Computed values

DFT-HSE06 predicts that Sr<sub>2</sub>Ca<sub>4</sub>TeSe<sub>5</sub> (C2/m, #12) has a mean distance from Te to its 6 nearest neighbours of 3.120 Å and a mean distance from Se to its 6 nearest neighbours of 3.054 Å.
DFT-r2SCAN predicts that Sn<sub>2</sub>Zn<sub>3</sub>O<sub>5</sub> (R3m, #160) (remark: without LO-TO splitting) has a top optical phonon of 523 cm-1.
DFT-PBEsol gives CsRbPb2Cl6 (Pmn21) a mean electron mass of 0.81 m_e.
MACE-MPA-0 (machine-learned potential) predicts that BaSrPtI (P2<sub>1</sub>/m, #11) has a volume of 36.5 Å³/atom.
DFT-PBEsol gives InAlWO6 (P-31c, #163) (+3% (0001) biaxial strain) a calculated band gap of 2.33 eV.
DFT (LDA) gives Rb<sub>2</sub>NaP (P6<sub>3</sub>/mmc, #194) (-1.5% (0001) biaxial strain) (remark: without LO-TO splitting) a top optical phonon of 196 cm-1.
r²SCAN+D3(BJ) predicts that VCl2 (C2/m) has a net moment of 0.00 μB/atom.
HSEsol predicts that zirconium(IV) sulfide (R-3m, #166) (under an applied pressure of 1 GPa) has a calculated smallest direct gap of 2.278 eV.